DFT results

compound, space group, system, theory, result
triclinic NaAlP2Se3S3, P1, -, PET-OMat-S+D3(BJ) (machine-learned potential), frequency of the lowest Γ-point optical mode (negative values denote imaginary frequencies) 63.72 cm-1
orthorhombic MgScNi, Cmcm, -, DFT-r2SCAN, electron-phonon coupling strength λ 0.366; electronic MFP λe (T = 300 K) 5.843 nm
GaB2N2P, I-4m2, -0.5% biaxial strain in the (110) plane, PBEsol+D3(BJ), computed band-gap energy 0.8 eV
tetragonal TiTa3Nb4, P4/mmm, -, DFT-HSE06, computed band-gap energy 0.0 eV